| formula | symmetry | method | remark | enthalpy of mixing ΔH$_{mix}$ from the P4/mmm end members LiPtPd$_{2}$ and AlPtPd$_{2}$ [meV per atom] |
|---|---|---|---|---|
| Li2AlPt3Pd6 | C2/m | WC | doubtful: it includes the strain energy of another functional's geometry | 3.767 |